| Compound | System | Method | Remark | Reaction energy for separately adsorbed reactants and products [eV] |
|---|---|---|---|---|
| CH3CH2OH(ad) → CH3CHOH(ad) + H(ad) on EtCp/Rh(111) (EtCp precoverage 1.9 × 10¹⁴ cm⁻²) | 1.57 nm² cell | r2SCAN+rVV10//rev-vdW-DF2 | not checked against measurements; the slab's lower magnetic state isn't used | -0.19 |
| H transfer from adsorbed CH3CH2I to the surface, leaving adsorbed CH3CHI, on Ir(111) already bearing 1.9 MeCp ligands per square nanometer | 1.61 nm² cell | optB88-vdW//rev-vdW-DF2 | not checked against measurements | -0.08 |